Computed values

MACE-MPA-0 (machine-learned potential) gives Sr3Al2As4 (C2/c, #15) a formation enthalpy of -0.97 eV/atom.
DFT (PBEsol) predicts that Mg5S4Se (C2/m) has a lowest zone-center optical phonon frequency (negative if imaginary) of 108.4 cm⁻¹, an average high-frequency dielectric constant of 5.756 and a static refractive index n(0) averaged over directions of 2.399.
HSE06 hybrid DFT gives SnHfSi2O8 (C2/m, #12) (using the SnGeSi2O8 cell parameters) a theoretical band-gap energy of 5.50 eV.
r2SCAN meta-GGA predicts that Sc2AgF8 (C2/m, #12) has a density of states N(E) averaged over approximately EF ± 0.4 eV of 0.209 states/eV per atom.
DFT-LDA predicts that Pt4S2Se5Te (P3m1) (+1% biaxial strain in the (0001) plane) has a density of states N(E) averaged over approximately EF ± 0.4 eV of 0.296 states/eV per atom.
DFT (PBEsol) predicts that SrLa2InN (P4/mmm, #123) has a density of states N(E) averaged over approximately EF ± 0.4 eV of 0.628 states/eV per atom.
DFT (PBEsol) gives Hf4NbVC6 (C2/m, #12) an atomic volume of 11.4 Å³/atom.
HSE06 hybrid DFT predicts that HfTi2Fe (Immm) has a formation enthalpy of 0.06 eV/atom.
r2SCAN meta-GGA gives SrPtSi3 (I4mm) a room-temperature resistivity of 23.2 μΩ cm.
HSE06 hybrid DFT predicts that Mg2NiO3 (Immm, #71) (-1% strain applied along the [100] axis) has a longest Mg bond length in the first coordination shell of 2.100 Å and an average Poisson strain of 0.214 %.
DFT (PBEsol) gives BeZnCd2Se4 (P-42m, #111) (remark: doubtful) an average high-frequency dielectric constant of 7.294 and a static refractive index n(0) averaged over directions of 2.701.
SevenNet-0 (machine-learned potential) gives ScGa2AlN4 (Pmm2) a lowest zone-center optical phonon frequency (negative if imaginary) of 137.4 cm⁻¹.
r2SCAN meta-GGA predicts that Sr2CdSe2F2 (P-4m2) has a formation enthalpy of -2.71 eV/atom.
r2SCAN meta-GGA predicts that HgPb3Sn2Te6 (C2/m, #12) has an avg. NN distance at the Hg site (6 neighbors) of 3.150 Å.
HSEsol predicts that AlB2P3 (P3m1, #156) (+1.5% strain applied along the [0001] axis) has a theoretical minimum direct energy gap of 2.119 eV.
r2SCAN meta-GGA predicts that HgTl2SnI4 (C2/m, #12) has an average bond length from Tl to its 8 closest atoms of 3.577 Å.